Simulation summary

Ti9Zn2Al [P4/mmm]; r²SCAN; G-modulus 61.8 GPa; Young's modulus 156 GPa; negative ratio of transverse to axial strain 0.26; ρ_calc 5.01 g/cm3; bulk modulus (K) 108 GPa; universal elastic anisotropy index 0.40
SrPt3O4 [Pm-3n]; r²SCAN; G-modulus 70.3 GPa; Young's modulus 189 GPa; negative ratio of transverse to axial strain 0.34; ρ_calc 12.1 g/cm3; bulk modulus (K) 199 GPa; universal elastic anisotropy index 0.05
NbSnSb [Fmmm]; r²SCAN; G-modulus 73.9 GPa; Young's modulus 182 GPa; negative ratio of transverse to axial strain 0.23; ρ_calc 8.34 g/cm3; bulk modulus (K) 113 GPa; universal elastic anisotropy index 0.05
Ba3Sn2P4 [P21/c]; r2SCAN+rVV10; G-modulus 26.2 GPa; Young's modulus 65.4 GPa; negative ratio of transverse to axial strain 0.25; ρ_calc 4.65 g/cm3; bulk modulus (K) 43.0 GPa; universal elastic anisotropy index 0.93
Na5PuO6 [C2/m]; r²SCAN; G-modulus 39.7 GPa; Young's modulus 97.7 GPa; negative ratio of transverse to axial strain 0.23; ρ_calc 4.95 g/cm3; bulk modulus (K) 59.9 GPa; universal elastic anisotropy index 0.21
SrCa2Pd9 [R-3m]; r²SCAN; G-modulus 40.9 GPa; Young's modulus 109 GPa; negative ratio of transverse to axial strain 0.34; ρ_calc 8.37 g/cm3; bulk modulus (K) 113 GPa; universal elastic anisotropy index 0.28
Na3BP2 [P21/c]; r²SCAN; G-modulus 10.4 GPa; Young's modulus 27.5 GPa; negative ratio of transverse to axial strain 0.33; ρ_calc 1.72 g/cm3; bulk modulus (K) 26.0 GPa; universal elastic anisotropy index 1.0 [measured: density 1.696 g/cm³ (monoclinic, single crystal, X-ray density)]
Y5SeS4 [C2/m]; r²SCAN; G-modulus 46.4 GPa; Young's modulus 120 GPa; negative ratio of transverse to axial strain 0.29; ρ_calc 5.00 g/cm3; bulk modulus (K) 95.3 GPa; universal elastic anisotropy index 2.6
TiNbC2 [P4/mmm]; r²SCAN; G-modulus 215 GPa; Young's modulus 517 GPa; negative ratio of transverse to axial strain 0.20; ρ_calc 6.37 g/cm3; bulk modulus (K) 290 GPa; universal elastic anisotropy index 0.06
La4S7 [I-42m]; r²SCAN; G-modulus 39.7 GPa; Young's modulus 102 GPa; negative ratio of transverse to axial strain 0.28; ρ_calc 4.80 g/cm3; bulk modulus (K) 78.4 GPa; universal elastic anisotropy index 0.08
Mg3Ag4In [P4/mmm]; r²SCAN; G-modulus 31.7 GPa; Young's modulus 83.5 GPa; negative ratio of transverse to axial strain 0.32; ρ_calc 7.00 g/cm3; bulk modulus (K) 75.2 GPa; universal elastic anisotropy index 3.2
C6H4BF3O2 [P-1]; r2SCAN+rVV10; G-modulus 7.7 GPa; Young's modulus 19.5 GPa; negative ratio of transverse to axial strain 0.27; ρ_calc 1.83 g/cm3; bulk modulus (K) 12.0 GPa; universal elastic anisotropy index 6.7